SCAN gives tetragonal HfCoGe in P4/nmm, #129 a D(E) averaged from about 0.4 eV below to about 0.4 eV above E$_{F}$ of 0.587 states/eV per atom.

r2SCAN predicts that manganese at the iron position (Mn$_{Fe}$) in tetragonal YFeC in P4$_{2}$/mmc, #131 (1/8 substitution) (remark: doubtful: the cells may be in different spin or electronic states, so their differences needn't come from the stated change) has a D(E) averaged from about 0.4 eV below to about 0.4 eV above E$_{F}$ of 0.506 states/eV per atom, a spin polarization P close to the Fermi level of -38.98 %, a net magnetic moment of the simulation cell (spin only) of 13.51 Bohr magnetons and a maximum local spin moment of 2.953 Bohr magnetons.